First-principles data

wurtzite-type AlN with zinc substituted on 12.5% and molybdenum on 4.17% of the cation sites (0 GPa, one Al40Zn6Mo2N48 quasirandom supercell, lowest of the unconstrained ferroelectric switching paths found, 48 formula units) was studied in HSE06 on r2SCAN+rVV10 geometries (remark: not checked against measurements), where its polarisation switching barrier equals 80.5 meV per formula unit.
a bilayer of MoSSe (S-Mo-Se from the bottom) on MoSe2 sliding from AbA BcB to AbA CaC stacking (sites lettered from the bottom, anions in capitals, strained to a common lattice) was studied in rev-vdW-DF2 (remark: not checked against measurements; sensitive to the choice of valence shells), where its interlayer binding energy (in AbA BcB stacking) equals 23.17 meV/Å², its sliding barrier (out of AbA BcB stacking) equals 21.59 meV per unit cell, its sliding barrier per area (out of AbA BcB stacking) equals 2.347 meV/Å², its interlayer slip barrier from AbA CaC stacking equals 14.01 meV per unit cell and its peak interlayer shear stress (out of AbA BcB stacking) equals 602 MPa.
Within transition-state theory on optB88-vdW//r2SCAN+rVV10 (no better than guessing on published processes), the initial uptake of HfI4 after the inhibitor bis(dimethylamino)dimethylsilane (100 Pa; a full layer wherever it stays) on pair of bare W(110) and, as its reference, amorphous SiO2 with 4.1 OH/nm² (precursor supplied at 10 Pa) (remark: r2SCAN+rVV10 missed its lab check on sticking probabilities; first steps on ideal surfaces, not a film's selectivity; one patch of a glass that a learned potential made; the limits are for a further step that takes 1 s or no time; the reference surface relaxed to a lower form; the slab has a lower form; this approach missed its lab check on selectivity; uptake on SiO2 may be too high; uptake on W(110) is rough) is found to have a minimum log10 ratio of the uptake rate on W(110) to that on SiO2 at 150 °C of -11.3, a minimum log10 ratio of the uptake rate on W(110) to that on SiO2 at 250 °C of -8.9, a minimum log10 ratio of the uptake rate on W(110) to that on SiO2 at 350 °C of -7.4, an upper limit of log10(R_W(110)/R_SiO2) for uptake at 150 °C of -3.3, an upper limit of log10(R_W(110)/R_SiO2) for uptake at 250 °C of -2.5 and an upper limit of log10(R_W(110)/R_SiO2) for uptake at 350 °C of -2.0.
C substituting for Al in an off-center position in intermetallic Zr4Al3 (space group P6/mmm) was studied in RPBE + defect scattering theory (remark: not checked against measurements; another form has nearly the same energy), where its Δρ_0,avg/c in the dilute limit equals 15.8 μΩ cm per at.%.
nickel germanide (Ni5Ge3) (space group C2/c) (structure relaxed with r2SCAN, axes chosen so that a > b > c) was studied in PBEsol + Boltzmann transport with a constant mean free path (remark: the same calculation in r2SCAN missed its lab check), where its Hall carrier concentration n_H at 295 K (from the magnitude of the mean R_H) equals 11.6 ×10²² cm⁻³ and its μ_H/λ at 295 K (mean free path λ in nm) equals 0.388 cm² V⁻¹ s⁻¹.
chlorine-doped 2H-MoSe2 (P63/mmc) at a doping concentration of 2.0×10²¹ cm⁻³ (6.25% of Se sites) (bulk layered structure, periodically repeated neutral impurities, r2SCAN+rVV10 lattice of the pure host, spin-orbit coupling not included) was studied in HSE06 on r2SCAN+rVV10 geometries (remark: not checked against measurements; its carriers are neither clearly free nor bound; the conduction band edge is ill-defined), where its shift on doping of the fourth-lowest level into which the conduction band edge splits (majority spin) equals 0.132 eV and its spectral weight of the fourth-lowest level into which the conduction band edge splits (majority spin) equals 17 %.
Within r2SCAN+rVV10//rev-vdW-DF2, *SiCl2CH2CHCH2 → *CH2CHCH2 + *SiCl2 on the Si-terminated (111) facet of CoSi2 (remark: not checked against measurements) is found to have a reaction energy relative to isolated adsorbed species, without coadsorbate interactions of 0.16 eV.
Within DFT-r2SCAN, W at the Ru(0001)/N-terminated WC-type TaN(0001) coincidence interface (substituting on the most open Ru site, one solute atom per 1.01 nm², matched at 16:13 surface cells, rotated by 13.9°, TaN strained by 2.2% and 2.2%) (remark: not checked against measurements; an idealized interface, with no sites tried inside the TaN) is found to have an E_seg vs. substitutional solute in bulk Ru (E_seg < 0: segregation favored) of -0.29 eV.